{"formula": "P on Si's site near the interface of SiO2 on the polar faces of 4H-SiC", "case": "3.2 Å into the 4H-SiC from interface 1, the Si face, (0001), of 4H-SiC against SiO2", "xc": "HISS", "remark": "one site in one model; shallow levels aren't counted", "energetically favored charge state across the whole 4H-SiC bandgap [e]": 1}